First-principles data

tetragonal HfO$_{2}$, (100) facet, d$_{slab}$ = 10.7 Å / HSE06@PBE / VBM depth below vacuum 6.90 eV
wurtzite GaN [No. 186], (10-10) facet, d$_{slab}$ = 11.2 Å / PBE+D3 / VBM depth below vacuum 5.52 eV; vs experiment: GaN (P63mc): ionisation energy = 7.5 eV (p-type; sum of electron affinity and band gap)
ordered SnSe$_{0.5}$Te$_{0.5}$ [No. 166], (11-20) facet, d$_{slab}$ = 8.7 Å / r2SCAN / VBM depth below vacuum 4.71 eV
ordered Ga$_{0.2}$Al$_{0.8}$P [No. 82], (100) facet, d$_{slab}$ = 13.1 Å / PBEsol / VBM depth below vacuum 5.52 eV